We ran r2SCAN+rVV10 on ordered ZnTe0.5S0.5 (space group I-42d, No. 122) (temperature: 300) and found that its lattice thermal conductivity along the c axis at room temperature (BTE, r2SCAN) is 13.92 W m⁻¹ K⁻¹.
When ordered Hg0.4Cd0.4Zn0.2Te (space group C2, No. 5) (temperature: 300) is calculated with r2SCAN+rVV10, the lattice thermal conductivity along the c axis at room temperature (BTE, r2SCAN) is 0.91 W m⁻¹ K⁻¹.
We ran r2SCAN+rVV10 on MgSb2Se4 (space group C2/m) (temperature: 300) and found that its lattice thermal conductivity along the c axis at room temperature (BTE, r2SCAN) is 0.72 W m⁻¹ K⁻¹.
We ran r2SCAN meta-GGA on Ga2AlN3 (space group Cmc21, No. 36) (temperature: 300, grain: 20) and found that its lattice thermal conductivity along the c axis at room temperature (BTE, r2SCAN) is 124.67 W m⁻¹ K⁻¹.
In the lab, ZnTe (F-43m) shows a thermal conductivity of 0.18 W/(cm K), or 18 W/(m K) (300 K, lattice part). When hexagonal zinc telluride (space group P63mc, No. 186) (temperature: 300) is calculated with r2SCAN+rVV10, the lattice thermal conductivity along the c axis at room temperature (BTE, r2SCAN) is 17.34 W m⁻¹ K⁻¹.
When ordered CuIn0.5Al0.5SeS (space group P1, No. 1) is calculated with r2SCAN meta-GGA, the lattice thermal conductivity along the c axis at room temperature (BTE, r2SCAN) is 5.19 W m⁻¹ K⁻¹.
When SrWN3 (space group C2/m, No. 12) (temperature: 300, grain: 20) is calculated with r2SCAN meta-GGA, the lattice thermal conductivity along the c axis at room temperature (BTE, r2SCAN) is 7.47 W m⁻¹ K⁻¹.
When In5As3S3 (space group Cm, No. 8) (temperature: 300) is calculated with r2SCAN meta-GGA, the lattice thermal conductivity along the c axis at room temperature (BTE, r2SCAN) is 7.47 W m⁻¹ K⁻¹ and the lattice thermal conductivity enhancement on isotopic purification at room temperature (r2SCAN) is 0.12 %.